Computed values

| crystal | space group | method | result |
|---|---|---|---|
| Ta14Te7Se19 | P1 | r²SCAN | net spin moment 0.00 μB per atom |
| indium gallium telluride In4GaTe5 | Cm | HSE | calculated band gap 1.07 eV |
| Sr-Pd-Sn compound SrPd5Sn3 | Cmcm | r2SCAN+rVV10 | net spin moment 0.00 μB per atom |
| Be2GaPN4 | I-4 | r²SCAN | volume per atom 8.6 Å3/atom |